Calculated properties

Q: What does HSE give for C-for-N substitution in the TiN(001)/a-HfO2/TiN(001) stack (in the interfacial atomic layer of the electrode at interface 1, 5 Ti nearest neighbours, areal density 8.6×10¹³ cm⁻²) (remark: one site in one model)?
A: The net atomic charge of C from Bader analysis is -1.84 e.

Task: estimate the r²SCAN result for C substituting for P in GaAl3P4 in No. 215 (ordered phase of the alloy).
Answer: net atomic charge of C from Bader analysis, defect charge state -1 -2.56 e